1. Hf2Cu on H-terminated diamond(111): r²SCAN interface energy 0.81 J/m²
2. LaPd<sub>5</sub>/ZnS(001) metal-semiconductor junction: r²SCAN interface energy -0.54 J/m²
3. Mg2Er on AlN(000-1): r²SCAN interface energy 1.23 J/m²
4. Zr<sub>2</sub>Rh/c-BN(110) metal-semiconductor junction: r²SCAN interface energy 2.57 J/m²
5. ZrOs/6H-SiC(0001) metal-semiconductor junction: r²SCAN interface energy 1.95 J/m²
6. HfSi2 on Si(001), with segregated Al: r²SCAN interface energy 1.10 J/m²
7. Zr on F-terminated diamond(001): r²SCAN interface energy -2.48 J/m²
8. RhSi/InAlAs<sub>2</sub>(110) metal-semiconductor junction: r²SCAN interface energy 1.21 J/m²
9. PtIn<sub>2</sub>/c-BN(110) metal-semiconductor junction: r²SCAN interface energy 3.90 J/m²
10. Nb3Sn on α-Ga2O3(11-20): r²SCAN interface energy -2.06 J/m²
11. Er<sub>5</sub>Si<sub>3</sub>/α-Ga<sub>2</sub>O<sub>3</sub>(0001) metal-semiconductor junction: r²SCAN interface energy -4.49 J/m²
12. PtSi on InP(110): r²SCAN interface energy 0.79 J/m²